| Formula | Space group | Method | Result | measured |
|---|---|---|---|---|
| geikielite (magnesium titanium trioxide) | - | r2SCAN meta-GGA | crystal density 3.90 g/cm³; energy relative to competing phases -20 meV atom⁻¹; cohesive energy E_c 6.22 eV/atom | density = 3.895 g/cm³ (geikielite) |
| Na2Zr2O5 | C2/c | r2SCAN meta-GGA | volume 14.2 Å^3/atom | - |
| RbAuI2 | I4/mcm | HSE06 hybrid DFT | calculated lowest direct bandgap 4.12 eV | - |
| calcite lutetium orthoborate | - | r2SCAN0 | calculated energy band gap 8.16 eV | - |